Task: estimate the r2SCAN+rVV10 result for NaLiTaNbO6 in C2 (-0.5% uniaxial strain along [001]).
Answer: calculated band gap 4.2 eV

Q: What does WC give for tetragonal ordered Hf0.5Zr0.5O2 in P-4m2 (+1.6% uniaxial strain along [110]) (remark: doubtful)?
A: The hole mass (harmonic mean over directions) is 1.556 m_e.

Task: estimate the PBEsol result for Ga3AlP4 in Amm2 (-0.75% biaxial strain in the (001) plane) (remark: without LO-TO splitting).
Answer: highest zone-center phonon frequency 441 cm⁻¹

Q: What does PET-OMat-S+D3(BJ) (machine-learned potential) give for hexagonal ordered GaSe0.5S0.5 in P-6m2 (-1.5% biaxial strain in the (0001) plane)?
A: The lowest optical phonon at the zone centre (negative if imaginary) is 21.23 cm⁻¹.

Q: What does PBEsol give for D03 Fe3Ga in Fm-3m (on the lattice of Fe3Si)?
A: The net magnetic moment is 1.4 μB per atom.

Task: estimate the PBEsol result for TiVGe2 in Pmmm (at 3 GPa).
Answer: volume 14 Å³ per atom

Q: What does TPSS give for L12 Ag3Mg (+1.5% biaxial strain in the (001) plane) (remark: doubtful)?
A: The energy relative to the unstrained cell is 2.580 meV/atom.

Q: What does PBEsol give for zinc-blende MoN?
A: The formation energy is -0.2 eV per atom.
Experiment gives MoN (phase not stated) a formation enthalpy of -70 kJ/mol.